According to r2SCAN+U, orthorhombic CsFe2F7 [Amm2] has a mass per unit volume of 4.04 g/cm3 and a formation energy ΔE_cp relative to the most competing phases of 3 meV per atom.

At the r2SCAN level, BaAu4Ge4 [I4/m] (no spin) shows a calculated VBM–CBM gap of 0.0 eV.

According to a test of r2SCAN's magnetic order (no splitting calculated), triclinic Cu9O2(PO4)4(OH)2 [P-1] has an average altermagnetic splitting ⟨ΔE⟩ from HSE06 of 0.000 eV.

According to r2SCAN+rVV10, orthorhombic Cs3TiS4 [Pmm2] has a formation energy from the elements of -1.5 eV atom⁻¹.

According to HSE06, HP-clinoenstatite magnesium metasilicate has a calculated VBM–CBM gap of 6.7 eV. Experiment gives MgSiO3 (enstatite, Pbca) a band gap of 8.8 eV (300 K, normal-incidence specular reflectance).

According to r2SCAN+rVV10, triclinic (POBr3)2(Br2) [P-1] has a mass per unit volume of 3.42 g/cm3, a formation energy ΔE_cp relative to the most competing phases of 42 meV per atom and a cohesion energy of 2.73 eV atom⁻¹.

According to r2SCAN, tetragonal Lu2Pt2Pb [P42/mnm] has a net magnetic moment μ of 0.0 μB/atom.

According to r2SCAN, orthorhombic CsAuTe [Pmma] has an ε_∞ (r2SCAN) of 5.07.